Calculated properties

tetragonal Ti₈RhPd₃ [P4/mmm] by r2SCAN => unscreened plasma energy of free electrons 3.92 eV, least unscreened plasma energy over polarisations 2.66 eV, lowest plasmon 11.14 eV, plasmonic quality −ε1/ε2 at 633 nm 0.14, sunlight absorbed by an opaque piece 39 %, daylight through a 10 nm film 18 %
monoclinic La₂Ni₂In₃ [C2/m] by r2SCAN => unscreened plasma energy of free electrons 3.42 eV, least unscreened plasma energy over polarisations 3.19 eV, lowest plasmon 12.08 eV, plasmonic quality −ε1/ε2 at 633 nm 0.20, sunlight absorbed by an opaque piece 41 %, daylight through a 10 nm film 25 %
tetragonal Rh₅BeGa₄ [P4/mmm] by r2SCAN => unscreened plasma energy of free electrons 4.71 eV, least unscreened plasma energy over polarisations 4.41 eV, lowest plasmon 20.06 eV, sunlight absorbed by an opaque piece 47 %, daylight through a 10 nm film 26 %, width of hyperbolic range 0.00 eV
La3Au2 [P4/mbm] by r2SCAN => unscreened plasma energy of free electrons 2.81 eV, least unscreened plasma energy over polarisations 2.73 eV, lowest plasmon 11.43 eV, plasmonic quality −ε1/ε2 at 633 nm 0.80, sunlight absorbed by an opaque piece 32 %, daylight through a 10 nm film 33 %
hexagonal Ca₃Au₅ [P6̄2m] by r2SCAN => unscreened plasma energy of free electrons 4.97 eV, least unscreened plasma energy over polarisations 4.81 eV, lowest plasmon 9.94 eV, plasmonic quality −ε1/ε2 at 633 nm 0.81, sunlight absorbed by an opaque piece 37 %, daylight through a 10 nm film 38 %
YTiIr [P4/nmm] by r2SCAN => unscreened plasma energy of free electrons 3.32 eV, least unscreened plasma energy over polarisations 3.02 eV, lowest plasmon 12.45 eV, plasmonic quality −ε1/ε2 at 633 nm 0.15, sunlight absorbed by an opaque piece 51 %, daylight through a 10 nm film 44 %
Zr5Zn2 [C2/c] by r2SCAN => unscreened plasma energy of free electrons 1.82 eV, least unscreened plasma energy over polarisations 1.75 eV, lowest plasmon 15.58 eV, plasmonic quality −ε1/ε2 at 633 nm 0.03, sunlight absorbed by an opaque piece 39 %, daylight through a 10 nm film 18 %
orthorhombic Nb₁₂Sn₃Bi [Pmmm] by r2SCAN => unscreened plasma energy of free electrons 2.86 eV, least unscreened plasma energy over polarisations 2.80 eV, lowest plasmon 19.16 eV, sunlight absorbed by an opaque piece 40 %, daylight through a 10 nm film 18 %, width of hyperbolic range 0.00 eV
orthorhombic Ta₃Mo₂B₆ [Cmmm] by r2SCAN => unscreened plasma energy of free electrons 5.30 eV, least unscreened plasma energy over polarisations 4.48 eV, lowest plasmon 23.86 eV, plasmonic quality −ε1/ε2 at 633 nm 0.16, sunlight absorbed by an opaque piece 37 %, daylight through a 10 nm film 24 %
Ag2Ga3Al4 [C2/m] by r2SCAN => unscreened plasma energy of free electrons 8.22 eV, least unscreened plasma energy over polarisations 7.48 eV, lowest plasmon 14.18 eV, plasmonic quality −ε1/ε2 at 633 nm 1.4, sunlight absorbed by an opaque piece 15 %, daylight through a 10 nm film 11 %
tetragonal CaLaIr₄Si₄ [P4/mmm] by r2SCAN => unscreened plasma energy of free electrons 4.15 eV, least unscreened plasma energy over polarisations 3.60 eV, lowest plasmon 16.45 eV, sunlight absorbed by an opaque piece 49 %, daylight through a 10 nm film 34 %, width of hyperbolic range 0.00 eV
tetragonal TaNb₂Zn [P4mm] by r2SCAN => unscreened plasma energy of free electrons 5.00 eV, least unscreened plasma energy over polarisations 4.68 eV, lowest plasmon 19.72 eV, plasmonic quality −ε1/ε2 at 633 nm 0.17, sunlight absorbed by an opaque piece 37 %, daylight through a 10 nm film 18 %
tetragonal YRh₂Ge₂ [P4/nmm] by r2SCAN => unscreened plasma energy of free electrons 4.31 eV, least unscreened plasma energy over polarisations 3.14 eV, lowest plasmon 17.75 eV, plasmonic quality −ε1/ε2 at 633 nm 0.27, sunlight absorbed by an opaque piece 41 %, daylight through a 10 nm film 35 %
ZrCuGeSb [P4/nmm] by r2SCAN => unscreened plasma energy of free electrons 2.92 eV, least unscreened plasma energy over polarisations 1.53 eV, lowest plasmon 16.85 eV, sunlight absorbed by an opaque piece 47 %, daylight through a 10 nm film 23 %, width of hyperbolic range 0.00 eV
La2RhAu3Zn4 [P-4m2] by r2SCAN => unscreened plasma energy of free electrons 4.14 eV, least unscreened plasma energy over polarisations 3.75 eV, lowest plasmon 11.29 eV, plasmonic quality −ε1/ε2 at 633 nm 0.46, sunlight absorbed by an opaque piece 34 %, daylight through a 10 nm film 31 %
orthorhombic CaLaCuGe₃ [Fmmm] by r2SCAN => unscreened plasma energy of free electrons 3.15 eV, least unscreened plasma energy over polarisations 2.14 eV, lowest plasmon 13.90 eV, sunlight absorbed by an opaque piece 52 %, daylight through a 10 nm film 25 %, width of hyperbolic range 0.00 eV